{"compound": "fcc Au", "system": "(111) in-plane biaxial strain of +3%, no out-of-plane cell relaxation", "method": "PBEsol", "ρλ perpendicular to the c-axis [10⁻¹⁶ Ω m²]": 8.733, "c-axis resistivity–mean free path product [10⁻¹⁶ Ω m²]": 8.637, "elastic strain energy [meV atom⁻¹]": 30.01, "mean in-plane stress σ_∥ (positive = tensile) [GPa]": 8.760}
{"compound": "IrPt2", "space_group": "P-3m1", "method": "PBEsol", "ρλ perpendicular to the c-axis [10⁻¹⁶ Ω m²]": 4.320, "c-axis resistivity–mean free path product [10⁻¹⁶ Ω m²]": 4.316}
{"compound": "Si₃C", "space_group": "P3m1", "system": "P = 20 GPa", "method": "GAM", "ρλ perpendicular to the c-axis [10⁻¹⁶ Ω m²]": 7.230, "c-axis resistivity–mean free path product [10⁻¹⁶ Ω m²]": 8.034}
{"compound": "BaLa₂Cu", "space_group": "P4mm", "system": "at the lattice parameters of BaLa₂Ag", "method": "r²SCAN", "ρλ perpendicular to the c-axis [10⁻¹⁶ Ω m²]": 14.96, "c-axis resistivity–mean free path product [10⁻¹⁶ Ω m²]": 19.82}
{"compound": "TiNbIn", "space_group": "I4mm", "method": "PBEsol", "ρλ perpendicular to the c-axis [10⁻¹⁶ Ω m²]": 9.512, "c-axis resistivity–mean free path product [10⁻¹⁶ Ω m²]": 19.91}
{"compound": "HfCuAg", "space_group": "I4mm", "method": "r²SCAN", "ρλ perpendicular to the c-axis [10⁻¹⁶ Ω m²]": 15.46, "c-axis resistivity–mean free path product [10⁻¹⁶ Ω m²]": 41.50}
{"compound": "NbRhCo₂", "space_group": "P4/mmm", "method": "LDA", "ρλ perpendicular to the c-axis [10⁻¹⁶ Ω m²]": 9.010, "c-axis resistivity–mean free path product [10⁻¹⁶ Ω m²]": 8.386}
{"compound": "TaHfVN₃", "space_group": "P6̄", "method": "PBEsol", "ρλ perpendicular to the c-axis [10⁻¹⁶ Ω m²]": 25.64, "c-axis resistivity–mean free path product [10⁻¹⁶ Ω m²]": 13.30, "isotropic Poisson ratio (VRH)": 0.264, "polycrystalline P-wave velocity [km/s]": 6.483, "aggregate shear-wave velocity V_S [km/s]": 3.672, "Θ_D (elastic) [K]": 550.2}
{"compound": "Zr3PdZn2", "space_group": "P4mm", "method": "PBEsol", "ρλ perpendicular to the c-axis [10⁻¹⁶ Ω m²]": 14.32, "c-axis resistivity–mean free path product [10⁻¹⁶ Ω m²]": 34.96, "isotropic Poisson ratio (VRH)": 0.338, "polycrystalline P-wave velocity [km/s]": 4.842, "aggregate shear-wave velocity V_S [km/s]": 2.393, "Θ_D (elastic) [K]": 304.7}
{"compound": "TiTaN", "space_group": "P4/mmm", "method": "PBEsol", "ρλ perpendicular to the c-axis [10⁻¹⁶ Ω m²]": 12.63, "c-axis resistivity–mean free path product [10⁻¹⁶ Ω m²]": 14.47}
{"compound": "NiAs-type TiAs", "system": "P = 4 GPa", "method": "r²SCAN", "ρλ perpendicular to the c-axis [10⁻¹⁶ Ω m²]": 16.95, "c-axis resistivity–mean free path product [10⁻¹⁶ Ω m²]": 9.017}
{"compound": "Ge₂W", "space_group": "I4/mmm", "method": "PBEsol", "ρλ perpendicular to the c-axis [10⁻¹⁶ Ω m²]": 27.64, "c-axis resistivity–mean free path product [10⁻¹⁶ Ω m²]": 14.96}
{"compound": "TaAu", "space_group": "P4/mmm", "method": "LDA", "ρλ perpendicular to the c-axis [10⁻¹⁶ Ω m²]": 6.035, "c-axis resistivity–mean free path product [10⁻¹⁶ Ω m²]": 14.42}
{"compound": "K", "space_group": "Im-3m", "system": "-1% biaxial strain in the (001) plane", "method": "PBEsol", "ρλ perpendicular to the c-axis [10⁻¹⁶ Ω m²]": 21.72, "c-axis resistivity–mean free path product [10⁻¹⁶ Ω m²]": 21.82, "elastic strain energy [meV atom⁻¹]": 0.175, "mean in-plane stress σ_∥ (positive = tensile) [GPa]": -0.029}
{"compound": "Hf2InC", "space_group": "R3m", "method": "LDA", "ρλ perpendicular to the c-axis [10⁻¹⁶ Ω m²]": 15.20, "c-axis resistivity–mean free path product [10⁻¹⁶ Ω m²]": 134.2}
{"compound": "TiInSeS", "space_group": "R3m", "system": "at the lattice parameters of ZrInSeS", "method": "PBEsol", "ρλ perpendicular to the c-axis [10⁻¹⁶ Ω m²]": 13.97, "c-axis resistivity–mean free path product [10⁻¹⁶ Ω m²]": 58.37}
{"compound": "TiRhPt", "space_group": "P6₃/mmc", "method": "PBEsol", "ρλ perpendicular to the c-axis [10⁻¹⁶ Ω m²]": 19.98, "c-axis resistivity–mean free path product [10⁻¹⁶ Ω m²]": 8.449, "isotropic Poisson ratio (VRH)": 0.364, "polycrystalline P-wave velocity [km/s]": 5.046, "aggregate shear-wave velocity V_S [km/s]": 2.334, "Θ_D (elastic) [K]": 321.0}
{"compound": "YScCd", "space_group": "I4mm", "method": "r²SCAN", "ρλ perpendicular to the c-axis [10⁻¹⁶ Ω m²]": 13.11, "c-axis resistivity–mean free path product [10⁻¹⁶ Ω m²]": 18.87}
{"compound": "MgTaN₂", "space_group": "P4/mmm", "method": "r²SCAN", "ρλ perpendicular to the c-axis [10⁻¹⁶ Ω m²]": 10.77, "c-axis resistivity–mean free path product [10⁻¹⁶ Ω m²]": 11.70}
{"compound": "LaCaPtAl", "space_group": "R3m", "method": "PBEsol", "ρλ perpendicular to the c-axis [10⁻¹⁶ Ω m²]": 15.73, "c-axis resistivity–mean free path product [10⁻¹⁶ Ω m²]": 29.88, "isotropic Poisson ratio (VRH)": 0.367, "polycrystalline P-wave velocity [km/s]": 2.507, "aggregate shear-wave velocity V_S [km/s]": 1.149, "Θ_D (elastic) [K]": 125.0}
{"compound": "ZrAuZn₄", "space_group": "P6/mmm", "method": "PBEsol", "ρλ perpendicular to the c-axis [10⁻¹⁶ Ω m²]": 14.53, "c-axis resistivity–mean free path product [10⁻¹⁶ Ω m²]": 8.826, "isotropic Poisson ratio (VRH)": 0.319, "polycrystalline P-wave velocity [km/s]": 4.425, "aggregate shear-wave velocity V_S [km/s]": 2.282, "Θ_D (elastic) [K]": 304.4}
{"compound": "kotulskite (PdTe)", "space_group": "P63/mmc", "method": "PBEsol", "ρλ perpendicular to the c-axis [10⁻¹⁶ Ω m²]": 11.82, "c-axis resistivity–mean free path product [10⁻¹⁶ Ω m²]": 6.566}
{"compound": "LiRu", "space_group": "P-6m2", "method": "PBEsol", "ρλ perpendicular to the c-axis [10⁻¹⁶ Ω m²]": 3.612, "c-axis resistivity–mean free path product [10⁻¹⁶ Ω m²]": 697.3}
{"compound": "PdAuAgCu", "space_group": "P4mm", "method": "r²SCAN", "ρλ perpendicular to the c-axis [10⁻¹⁶ Ω m²]": 11.14, "c-axis resistivity–mean free path product [10⁻¹⁶ Ω m²]": 11.35}